Computed values

RPBE + transition-state theory with r2SCAN vibrations run on Al2Lu in Fd-3m, 0.2 at.% excess Al (remark: the same calculation in r2SCAN missed its lab check on diffusion in compounds; a lower path may exist) finished: local Arrhenius slope at 300 °C, as an activation energy, of the net-transport (not tracer) diffusivity of Lu = 1.52 eV, base-10 logarithm of the net-transport diffusion coefficient of lutetium, as distinct from its tracer value, in cm²/s at 100 °C = -25.0, base-10 logarithm of the net-transport diffusion coefficient of lutetium, as distinct from its tracer value, in cm²/s at 300 °C = -17.8, base-10 logarithm of the net-transport diffusion coefficient of lutetium, as distinct from its tracer value, in cm²/s at 400 °C = -15.9